When Fe5RuTa6 in Cmmm is calculated with r2SCAN+SOC, the orbital magnetic moment of ruthenium with spins along the b axis is 0.009 Bohr magnetons.

We ran DFT (r2SCAN) on Al3Fe4Ti2 in P-3m1 and found that its Weiss constant θ is -208 K.

When VSb2F8 in C2/c is calculated with r2SCAN+SOC, the local orbital moment on V with [0.82 0 1] as the spin quantisation axis is -0.027 Bohr magnetons.

We ran r2SCAN+rVV10 on AuCsI4 in C2/c and found that its absolute value of the nuclear quadrupole coupling constant of gold is 146 MHz and its Au NQR frequency ν_NQR (highest line) is 74.3 MHz.